Formula & Symmetry & Case & Theory & Remark & Result \\
\hline
intermetallic PtPd$_9$Bi$_2$ & No. 123 & neutral native Bi interstitial, 24-atom cell, from the pure elements & DFT-r2SCAN & doubtful: the cell, or its vacuum, may be too small for this result & formation energy 3.15 eV \\
strontium gold copper silicide (SrAuCuSi$_2$) & No. 119 & (100)-oriented surface, 6.4 Å film & DFT-r2SCAN & - & surface energy 1.06 J/m2 \\